LDA (VWN) gives HfPd2Te4Se2 in P3m1 a computed bandgap energy of 0.0 eV.

HSE06 predicts that Cd5STe4 in R3m has a computed bandgap energy of 1.1 eV.

LAK gives Pd3Cu3Sn2 in R-3m (at 8 GPa) a computed bandgap energy of 0.0 eV.

PBEsol predicts that Al3AsS3 in R3m has a computed bandgap energy of 0.0 eV.

PBEsol gives Ti4InAlC2 in P-6m2 (+3% biaxial strain in the (0001) plane) a computed bandgap energy of 0.0 eV.

B3LYP predicts that BaCaTi2O6 in Amm2 has a computed bandgap energy of 3.9 eV.

HSE06@PBE predicts that Mg3Zn5O8 in P3m1 (+3% uniaxial strain along [1-100]) has a computed bandgap energy of 2.8 eV.

HSE06@PBE predicts that In5AlN6 in Cm (at 2.5 GPa) has a computed bandgap energy of 1.2 eV.

PBE0+D3(BJ)-ATM predicts that Ba3SnTi2O9 in P4/mmm (-0.5% biaxial strain in the (100) plane) has a computed bandgap energy of 3.9 eV.

LDA gives Mo3SnS5Se3 in P3m1 (remark: doubtful: the gap is so narrow that the bands may be crossed or inverted) a computed bandgap energy of 0.1 eV.

PBEsol gives Cu2CdSnO4 in C2/m (-2% biaxial strain in the (001) plane) a computed bandgap energy of 0.3 eV.

SCAN predicts that Ag2In in Pmm2 (+2.4% biaxial strain in the (100) plane) has a computed bandgap energy of 0.0 eV.

PBE0@PBE gives InGaPAs in Cm (+0.75% uniaxial strain along [010]) a computed bandgap energy of 1.8 eV.

PBEsol predicts that K2NiF4-type dicalcium silicate has a computed bandgap energy of 4.3 eV.

r2SCAN gives CsInTi2O6 in P4/mmm a computed bandgap energy of 1.5 eV.

PBEsol gives CuSbTe2 in R3m (at 4 GPa) a computed bandgap energy of 0.0 eV.